1. rhombohedral PbSiC₂(112̄0) surface (space group R3m), film thickness 10.2 Å: PBEsol surface energy 0.42 J/m²
2. HfSnSi2O8 (space group I-4m2), neutral Si-on-Sn antisite, 48-atom cell: PBE mean outward shift of the defect site's first shell of neighbours -0.076 Å, largest shift of a host atom 0.318 Å
3. trigonal BeZn₂SSe₂(112̄0) surface (space group P3m1), film thickness 9.5 Å: SevenNet-0 (machine-learned potential) surface energy 0.17 J/m²
4. orthorhombic WMoGeSi₃ (space group Amm2): PBE (remark: doubtful) density of states within about 0.2 eV of the Fermi level 0.108 states/eV per atom
5. monoclinic TaNbC₂(010) surface (space group C2/m), film thickness 6.3 Å: PBEsol surface energy 3.53 J/m²
6. trigonal Ga₂AlPAs₂ (space group P3m1): PBEsol (remark: without LO-TO splitting) top optical phonon 425 cm⁻¹
7. rhombohedral AlInO₃ (space group R32): PBEsol shear modulus (Hill average) 90.12 GPa, Young's modulus (Hill average) 235.2 GPa, elastic constant C11 355.2 GPa, elastic constant C12 169.8 GPa, elastic constant C13 121.2 GPa, elastic constant C33 293.7 GPa
8. monoclinic Al₅In₃Ga₂As₁₀ (space group Pm): LAK hole mass (harmonic mean over directions) 0.214 m_e
9. orthorhombic TiMo₃N₂(010) surface (space group Imm2), film thickness 8.4 Å: r²SCAN density of states within about 0.2 eV of the Fermi level 0.549 states/eV per atom
10. orthorhombic IrPtGe₂(010) surface (space group Pmc2₁), film thickness 6.3 Å: PBE density of states within about 0.2 eV of the Fermi level 0.416 states/eV per atom
11. ScInO3 (space group R3c), Ti substituting for In, 1 in 8: PBE (remark: doubtful) net spin moment of the cell 0.482 μB, largest spin moment on one atom 0.369 μB
12. tetragonal YNi₂Si₂(100) surface (space group I4/mmm), film thickness 7.9 Å: LDA (VWN) density of states within about 0.2 eV of the Fermi level 0.679 states/eV per atom
13. orthorhombic TiNbSi₄ (space group F222), zirconium at the titanium position (Zr_{Ti}), 16.7% Zr-doped: LDA lattice constant a 4.784 Å, lattice constant b 8.233 Å, lattice constant c 8.548 Å, mean distance from the doped site to its 14 nearest neighbours 2.859 Å, change in volume per atom 1.384 %
14. Bi₂SbAsSe₃Te₃, nanosheet: SCAN (remark: doubtful) electron affinity 4.84 eV
15. In3AlP4 (space group P3m1), (11-20) surface, 10.2 Å film: HSE06@PBE ionization potential 5.78 eV
16. Nb2Si3C5 (space group Cm): r²SCAN lattice constant a 5.642 Å, lattice constant b 16.09 Å, lattice constant c 3.160 Å
17. gray antimony (Sb), (0001) slab, film thickness 14.7 Å: PBEsol surface energy 0.29 J/m²
18. rhombohedral KSbO₃(112̄0) surface (space group R3̄), film thickness 5.4 Å: PBEsol calculated smallest direct gap 2.515 eV
19. CuAu-ordered Ga₂PAs (space group P4̄m2), antimony at the arsenic position (Sb_{As}), site fraction 1/8: PBEsol lattice constant a 3.940 Å, lattice constant c 5.580 Å, mean distance from the doped site to its 4 nearest neighbours 2.569 Å, change in volume per atom 1.546 %
20. rhombohedral GaVC₂(112̄0) surface (space group R3m), film thickness 6.6 Å: LDA ionization potential 4.57 eV
21. zinc-blende SiGe (space group F-43m), (110) surface, 11.8 Å film, hydrogen-capped: PBEsol calculated band gap 0.88 eV [observed: Si0.5Ge0.5 (alloy, amorphous): optical gap 1.43 eV (film, hydrogenated a-Si,Ge:H, about 50 at.% Ge, magnetron sputtered, Tauc plot)]
22. B20 PtAl (space group P213), (001) surface, 4.9 Å film: PET-OMAD-S (machine-learned potential) surface energy 1.55 J/m²
23. orthorhombic PdAuSn₈(010) surface (space group C222), film thickness 11.8 Å: PBE (remark: doubtful) density of states within about 0.2 eV of the Fermi level 0.469 states/eV per atom
24. orthorhombic Hf₂ZrCN₂ (space group Imm2), neutral zirconium vacancy (V_{Zr}), 30-atom cell, μ_i = μ_i(pure element): PET-MAD-S 1.6 (machine-learned potential) defect formation energy 3.78 eV
25. tetragonal MoGeSi(110) surface (space group I4mm), film thickness 9.2 Å: PBE (remark: doubtful: it includes the strain energy of another functional's geometry) surface energy 1.89 J/m²
26. rhombohedral Ge₄Te₃Se (space group R3m): PET-OMAD-S (machine-learned potential) bulk modulus 40 GPa
27. monoclinic CsRbRe₂N₄F₄ (space group C2): revTPSS (remark: doubtful) mean electron mass 0.47 electron masses
28. monoclinic GaAl₃InSb₅ (space group Cm): PET-OMAD-S (machine-learned potential) longitudinal speed of sound in a polycrystal 4.146 km/s, transverse speed of sound in a polycrystal 2.310 km/s, elastic Debye temperature 246.5 K
29. In3Al2As5 (space group R3m): r²SCAN lattice constant a 4.195 Å, lattice constant c 51.49 Å
30. tetra-auricupride (AuCu), (110) slab, film thickness 10.0 Å: PBEsol surface energy 1.46 J/m²
31. ScNbO4 (space group I41/a), (001) surface, 5.3 Å film: PBE electron affinity 3.38 eV
32. rhombohedral In₅PAs₄ (space group R3m): PBEsol energy of formation -0.19 eV per atom